First-principles data

compound	space group	case	theory	remark	result	experimental value
HfTa₂N	P4/nmm	-	HSE06	-	near-Fermi-level density of states (DOS, window half-width ≈ 0.2 eV) 0.447 states/eV per atom; Voigt–Reuss–Hill shear modulus 92.50 GPa; VRH-averaged elastic modulus E 244.5 GPa; C11 302.5 GPa; C12 187.7 GPa; C13 174.2 GPa	-
CuSnO₃	R3̄	-	r2SCAN	-	magnetic moment 0.20 μ_B/atom	-
O	P4₂/mnm	external pressure of 2 GPa	HSE06+D3	-	calculated electronic band gap 3.40 eV	-
Mg3Cd2ZnTe6	P-4m2	-	LDA	-	cell volume per atom 32.1 Å³/atom	-
rhombohedral BiFeO3	R3c	+3.6% shear strain between [1-100] and [11-20]	HSE06	doubtful	hole effective mass (harmonic mean over directions) 1.771 mₑ	-
LaMnIrP2	F222	-	PBEsol+DMFT	-	largest screened d-shell local moment in the paramagnetic phase 0.358 Bohr magnetons; maximum equal-time d-shell moment 1.893 Bohr magnetons; QP mass enhancement 1.220	-
Mn₂Pd₄InAs	R3̄m	-	PBEsol	-	magnetic moment 1.06 μ_B/atom	-
ZrTa₇C₄	Pm	-	PET-MAD-S 1.6 (machine-learned potential)	-	Voigt–Reuss–Hill shear modulus 124.5 GPa; VRH-averaged elastic modulus E 317.3 GPa; Voigt-Reuss-Hill Poisson ratio ν_VRH 0.275; longitudinal sound speed in the polycrystalline material 5.380 km s⁻¹; aggregate shear-wave velocity V_S 2.998 km s⁻¹; elastic Debye temperature θ_D 411.9 K	-
double perovskite La₂CoPtO₆	-	spin polarisation off	HSE06	-	calculated electronic band gap 0.00 eV	-
CaCu₂O₃	Cmmm	-	PBEsol	-	cell volume per atom 11.7 Å³/atom	-
AgAuGa2S4	P2221	-	PET-OMat-S+D3(BJ) (machine-learned potential)	-	cell volume per atom 21.1 Å³/atom	-
Cr3Hf2Ta3C8	P2/m	+3% uniaxial strain along [001]	HISS	-	calculated electronic band gap 0.00 eV	-
Mn₄N	Pm3̄m	-1.5% (110) biaxial strain	r2SCAN	-	magnetic moment 2.77 μ_B/atom	unstrained Mn4N (Pm-3m): saturation moment per atom = 0.194 μB
ordered In₀.₈₇₅Ga₀.₁₂₅P₀.₆₂₅Sb₀.₃₇₅	R3m	-	r2SCAN	-	cell volume per atom 28.4 Å³/atom	-
ordered ZnSe₀.₁S₀.₁Te₀.₈	C222	-	PET-OMat-S (machine-learned potential)	-	lowest ω_opt(Γ) (< 0 if imaginary) 40.89 cm^-1	-
Al₈N₂P₄SbAs	Fmm2	ε_[001] = +3%, uniaxial	HSE06	-	calculated electronic band gap 0.47 eV	-